Formula, Space group, Case, Functional, Remark, Result
reaction Al(N(CH3)2)(EtCp)* → Al(EtCp)* + N(CH3)2* on Al-terminated NiAl(100), -, -, rev-vdW-DF2, -, r(Al···N) of the scissile bond in the transition structure 3.02 Å; modulus of the imaginary harmonic frequency of the transition structure on a rigid slab 169 1/cm; transition-state net Bader charge of the adsorbate -3.37 e; E_ZPE(TS) − E_ZPE(IS) -0.05 eV
cubic Y2O3, Ia-3, "F on O's site next to Si on Y's site, in its lowest form at each charge", HSE06, not checked against measurements, "relaxation volume in charge state -1 with the Fermi level at the valence band maximum 6.4 Å3; relaxation volume for q = -1, E_F at the CBM 1.7 Å3"
rocksalt PbSe, "Fm-3m, no. 225", Na-for-Pb substitution (Na_Pb), DD-RSH-CAM + a hydrogenic model with r2SCAN's band mass, "spin-orbit coupling matters here, and is left out; this method missed its lab check", (0/-) acceptor level above the valence band 0.00 eV; (0/-) acceptor level below the conduction band 0.54 eV
"clean Si(111)-2x2, adatom model", -, "reaction Sb2(g) → Sb2* (adsorption of a growth species), 1.54 nm² cell", rev-vdW-DF2//r2SCAN+rVV10, not checked against measurements; a bond of the slab itself opens, adsorbate binding energy E_b (negative if bound) -3.58 eV
pristine Re(0001), -, "ordered monolayer of the phosphonic acid C12H27O3P (R-PO(OH)2 → RPO3H* + ½ H2, R = dodecyl), 5.08 molecules per nm², 1 per cell", optB88-vdW on rev-vdW-DF2 geometries, this kind of calculation missed its lab check; such changes were mostly too negative; noisy by about 0.05 eV, work function shift ΔΦ on coating -2.68 eV
amorphous SiO2 with 4.1 OH/nm², -, "band of the O-H stretch of hydrogen-bonded OH bonded to Ru and Si (one mode per cell) at the reacting site before the step O-H* + O-Ru(C5H5)* → (O)2Ru* + CpH (earlier: RuCp2 binds at O-H and loses Cp as CpH), 1.5 nm² cell", PBEsol, "not checked against measurements; one small patch, and a learned potential made the glass", IR band intensity per simulation cell (electric field along the surface normal) 2.4 km/mol
In-Ga-O in the amorphous phase (In:Ga at. ratio 1:1), -, "Ga atom (bonded to 4 O at 1.83 to 1.88 Å) (the highest in coupling of 3 such), defect-free, quenched sample 8", r2SCAN with semicore states, such values missed their lab check; a learned potential made the glass, ⁷¹Ga C_Q 33.3 MHz
the reaction N2H4* → NH2NH* + H* on Ru(0001) precovered with 5.9 Cl per nm², -, 1.02 nm² cell, optB88-vdW//rev-vdW-DF2, the same calculation in rev-vdW-DF2 missed its lab check on clean surfaces' barriers, "activation energy (E_a) relative to the adsorbed reactant state 1.27 eV; reverse activation barrier from the separately adsorbed products 1.21 eV; E_TS(covered) − E_TS(clean), both relative to the gas phase 0.14 eV"
wurtzite CdSe, P63mc, interstitial Pt, DD-RSH-CAM, -, Pt–Se nearest-neighbour bond length for charge +2 2.48 Å; Pt–Se nearest-neighbour bond length for charge +1 2.36 Å; Pt–Se nearest-neighbour bond length for charge 0 2.39 Å
tetragonal P42/nmc ZrO2 co-doped with Al on 6.25% of cation sites and H on 3.12% of anion sites, -, "stress-free, one quasi-random Zr30Al2O62H2 cell", HSE06 on r2SCAN+rVV10 geometries, the same calculation in r2SCAN+rVV10 missed its lab check, total energy difference with respect to the polar Pca2_1 polymorph 0.9 meV per formula unit
amorphous indium gallium zinc oxide with an atomic ratio of In:Ga:Zn = 1:3:6, -, "O atom (of a hydroxyl; neighbours Zn at 1.95 Å (which has 3 O), Zn at 2.00 Å (4 O), Zn at 2.22 Å (5 O); H at 0.976 Å; 0.98 Å from the defect) at interstitial H (charge -1; as a hydroxyl; nearest metals Zn at 2.4 Å, Ga at 2.4 Å, Zn at 2.5 Å, Zn at 2.6 Å and Ga at 2.6 Å)", r2SCAN, "such values missed their lab check; a learned potential made the glass; metals trap two of the electrons, and in HSE06 such forms are almost never as stable as charge +1; includes a lasting rearrangement of the glass", ¹⁷O QCC (C_Q) -5.73 MHz; asymmetry parameter η of the electric field gradient tensor 0.24
Si DB with three O nearest neighbours near the Si(001)/SiO2 interface (model #3), -, "3.6 Å into the amorphous SiO2 from interface 2, total charge 0, reaction: Si• + H2S → Si-SH + H", r2SCAN+rVV10, one path at one site in one model; not checked against measurements, ΔE_IS vs. DB⁰ + H2S(g) -0.44 eV; E_TS relative to neutral DB + H2S(g) -0.29 eV; relative energy of the final state (zero: separated neutral dangling bond and H2S gas molecule) -0.38 eV
"transfer of one chlorine atom from SiHCl3* to the surface, leaving SiHCl2*, on CoSi(100) (Co/Si-terminated, 3.4 preadsorbed CH2CHCH2/nm²)", -, 1.17 nm² cell, rev-vdW-DF2, "this method missed its lab check on clean surfaces' barriers; the layer rearranges into a higher form than its reference, and a lower one may exist; the barrier may be too high, as the path starts above the reactants' lowest state; the barrier may be too low, as DFT didn't follow the whole path", activation energy (E_a) relative to the adsorbed reactant state 0.74 eV; reverse activation barrier from the separately adsorbed products 1.11 eV
am-In2O3, -, "O atom (bonded to 4 In; 2.46 Å from the defect) at an O vacancy holding two H (charge 0; as two H on metals; the missing O was bonded to 4 In; nearest metals In at 2.1 Å, In at 2.2 Å, In at 2.4 Å, In at 2.9 Å and In at 3.9 Å)", r2SCAN, not checked against measurements; a learned potential made the glass; with the core hole its sign may differ, initial-state contribution to the O 1s binding energy shift from the average over O atoms in the defect-free film 0.08 eV; defect-induced initial-state shift in the O 1s binding energy of the same atom -0.41 eV
pristine Ni(111), -, "ordered monolayer of the phosphonic acid C8H19O3P (R-PO(OH)2 → RPO3* + H2, R = octyl), 3.85 molecules per nm², 1 per cell", BEEF-vdW on rev-vdW-DF2 geometries, not checked against measurements; uncertain by about 0.2 μB, change in the ferromagnetic slab's spin magnetic moment on monolayer formation 0.6 μB per molecule
4H-SiC, "P63mc, no. 186", "F at an interstitial site adjacent to a Ti-for-Si substitution (F_i–Ti_Si), 4H polytype, charge -1, on the Si site with 4 C at 1.89 to 1.90 Å", r2SCAN, -, average net Bader charge of 3 carbon atoms at a distance of 2.0 Å from the defect centre -2.48 e; average net Bader charge of 2 silicon atoms at a distance of 2.4 Å from the defect centre 2.76 e; average net Bader charge of 2 silicon atoms at a distance of 2.7 Å from the defect centre 2.71 e; average net Bader charge of 3 carbon atoms at a distance of 2.9 Å from the defect centre -2.67 e; Bader effective charge of an individual C atom at a distance of 3.0 Å from the defect center -2.60 e; Bader effective charge of an individual Si atom at a distance of 3.5 Å from the defect center 2.71 e
gas-phase protolysis MoCp2Cl2 + CH3OH → Mo(CH3O)CpCl2 + CpH, -, -, ωB97X-D3(BJ), -, change in entropy from reactants to products at 298 K and 1 bar 44.7 J/(mol K); zero-point energy difference (products minus reactants) -9.2 kJ/mol
amorphous Al2O3 with 7.2 OH groups/nm², -, "surface Al atom (bonded to 4 O, and to N of the adsorbate; 1.0 Å below the adsorbate-free surface's top heavy atom) beside intact adsorbed Ta(NMe2)5, coverage 0.45 per nm²", r2SCAN ΔSCF on r2SCAN+rVV10 geometries, "its lab check passed, but had no case like this; one small patch, and a learned potential made the glass; the surface is metastable, as it has a lower form; partly dissociated, with a bond stretched by over 18%; its calibration, in a metal, may not carry over; at best metastable, as a reacted form is lower; a bond of the surface opens", "Al 2p3/2 binding energy (referenced to the vacuum level of the adsorbate-free surface, calibrated to one measured line) 79.38 eV"
the gas-phase dissociation Co(CO)2(NO)(thf) → Co(CO)(NO)(thf) + CO, -, thf: tetrahydrofuran, r2SCAN-D4//ωB97X-D3(BJ), not checked against measurements, 0 K bond dissociation energy 1.55 eV
prereaction complex for the ligand exchange Mo(C2H5)Cl3(g) + Zn(C2H5)2(g) → Mo(C2H5)2Cl2(g) + Zn(C2H5)Cl(g), -, triplet, ωB97X-V, -, total Hirshfeld charge of the reactant 1 fragment -0.06 e; spin density summed over the first reactant's atoms 1.93
ZrF4(100) in the β phase, -, "reaction Zr(CH3COO)* + 3 F* → Zr vacancy + ZrF3(CH3COO)(g) at a top Zr atom (originally bonded to 6 F), 1.54 nm² cell", RPBE//r2SCAN+rVV10, not checked against measurements, E_des of the etch product 0.77 eV
Si dangling bond (Si_3≡Si•) with added O near the HfSiO4/Si(001) interface, -, "0.6 Å into the Si from interface 2, the lower (001) face of Si against HfSiO4", HSE06, one site in one model; one charge is only metastable; a lower structure may be missing; the passivant also bonds to other atoms; the defect moves or rebonds away from this site; includes a wider rearrangement of the stack; its rebonding leaves an atom further out short of a bond; this method missed its lab check, Fermi energy relative to the Si VBM at which charge states +1 and -1 are equally stable -0.02 eV
rutile SnO2, -, "He_i diffusion, path: the lowest for long-range travel along one line, charge 0", PBEsol, not checked against measurements, lowest eigenvalue of the saddle-point elastic dipole tensor relative to the orientation-averaged ground state (positive for lattice expansion) 0.3 eV; intermediate principal value of the saddle-point elastic dipole tensor relative to the orientation-averaged ground state (positive = expansive) 0.9 eV; largest principal value of the saddle-point elastic dipole tensor relative to the orientationally averaged ground-state dipole tensor (positive for lattice expansion) 0.9 eV
phosphorus segregated at the Ru(0001)∥N-terminated WC-type TaN(0001) coincidence interface, -, "one solute atom per 1.01 nm², matched at 16:13 surface cells, rotated by 13.9°, TaN strained by 2.2% and 2.2%", r2SCAN, "this method missed its lab check; an idealized interface, with no sites tried inside the TaN; the fracture surfaces are metastable", "ΔW_sep per solute atom (Rice-Wang), solute on the TaN fracture surface, negative for embrittlement -0.58 eV; solute effect on work of separation, ΔW_sep per unit area, solute on the TaN cleavage surface -0.09 J/m²"
HfO2/SiO2 on Si0.75Ge0.25(001) pseudomorphically strained to Si, -, Hf atom (bonded to 6 O at 1.95 to 2.49 Å; 0.8 Å into the amorphous SiO2 from the SiO2/HfO2 interface nearest the channel's lower face) in a stack, PBEsol ΔSCF on HSE06 geometries, atoms' shifts narrowly missed their lab check; one small model of the interface; the alloy is an ordered stand-in; a final state kept from drawing electrons into an empty level; the frozen core made Hf's shifts 21% too large in test molecules; includes this model's interface dipole, ΔE_B(Hf 4f) referenced to the average line position inside the a-HfO2 layer 0.46 eV; initial-state component of the hafnium 4f chemical shift from the mean peak position inside the amorphous HfO2 0.23 eV; final-state screening component of the Hf 4f XPS shift from the mean line in the bulk-like region of the amorphous HfO2 0.23 eV
TaC, "Fm-3m, no. 225", "I_i diffusion, at rest I takes a site of C and pushes that atom out", r2SCAN+rVV10 on rescaled r2SCAN geometries, "not checked against measurements; the small cell strains the interstitial, raising its energy; the small cell strains the saddle, raising its energy; a lower path may have been missed", migration energy for three-dimensional diffusion excluding zero-point energy 5.34 eV; migration energy E_m for three-dimensional diffusion including r2SCAN ZPE 5.34 eV
"magnesium-doped tetragonal Hf0.5Zr0.5O2 (P42/nmc), 3.12% of cation sites, with O vacancies on 1.56% (compensating) plus 1.56% (uncompensated) of O sites", -, "stress-free, one quasi-random Zr16Hf15MgO62 cell", r2SCAN+rVV10, -, ECN of Mg 5.0; average bond length of Mg 2.100 Å; ECN of Hf 6.5; average bond length of Hf 2.129 Å; ECN of Zr 6.5; average bond length of Zr 2.155 Å
In-Zn-O in the amorphous phase (In:Zn at. ratio 5:1), -, "Zn atom (bonded to 4 O; 2.97 Å from the defect) at an O vacancy holding two H (charge 0; as two H on metals; the missing O was bonded to 2 In and 1 Zn; nearest metals Zn at 2.0 Å, In at 2.2 Å, In at 2.5 Å, Zn at 2.7 Å and In at 3.5 Å)", HSE06 on r2SCAN geometries, such values missed their lab check; a learned potential made the glass; includes a lasting rearrangement of the glass, QCC C_Q for Zn-67 -21.2 MHz
amorphous AlOF, -, "ligand transfer F* + HBr → Br* + HF, which hands Br to a top Al atom (originally bonded to 4 F and 2 O), 1.39 nm² cell", transition-state theory on HSE06-D3(BJ)//r2SCAN+rVV10, r2SCAN+rVV10 missed its lab check on barriers; a higher saddle may lie on the way; one site of one small amorphous model; the barrier may be largely the molecule's release from another site; the starting site has a lower form, "log10 r (r in s⁻¹ per free site) from the gas phase at 1 Torr, 150 °C -1.1; log10 r (r in s⁻¹ per free site) from the gas phase at 1 Torr, 250 °C -0.5; log10 r (r in s⁻¹ per free site) from the gas phase at 1 Torr, 350 °C -0.1; log10 of the rate constant (s⁻¹) from the adsorbed state at 150 °C 2.7; log10 of the rate constant (s⁻¹) from the adsorbed state at 250 °C 4.5; log10 of the rate constant (s⁻¹) from the adsorbed state at 350 °C 5.7"
O on N's site with added H near the interface of pseudomorphic Al0.25Ga0.75N on GaN(0001), -, "4.2 Å into the GaN from interface 1, the Ga face, (0001), of GaN against Al0.25Ga0.75N", HISS, one site in one model; not checked against measurements, "dissociation energy for release of a free H atom, defect charge q = +1 in both initial and final states -0.71 eV"
CoCp(CO)2 adsorbed on bare Pt(111), -, "coverage 0.94 per nm², intact", r2SCAN+rVV10, this method missed its lab check; the program warned about an electronic state, adsorption energy (negative if bound) -3.17 eV
"NH2/NH-terminated a-Si3N4 (4.3 NH2 nm⁻², 4.3 NH nm⁻²)", -, "etch step (*N)2SiF2 + HF(g) + HF(g) → (*N)SiF3 + *NH + HF(g) (HF breaking the Si-N back bond, with a second HF as the proton's relay; once the site has reacted with 1 HF; the site also has a dative bond to *NH), at the Si that starts bonded to F at 1.64, F at 1.68, N at 1.86, N at 1.96 and N at 1.96 Å, whose 1.86 Å bond breaks, 1.16 nm² cell", r2SCAN+rVV10, "one patch of a glass that a learned potential made; one site of one small amorphous model; other bonds change too; the saddle covers only a later part of the step; the surface is metastable, as it has a lower form", "Δμ_z per cell (TS − initial surface, z pointing out of the surface) -0.91 e Å; partial atomic charge (Hirshfeld) of the reacting N in the transition structure -0.20 e; partial atomic charge (Hirshfeld) of the reacting Si in the transition structure 0.57 e"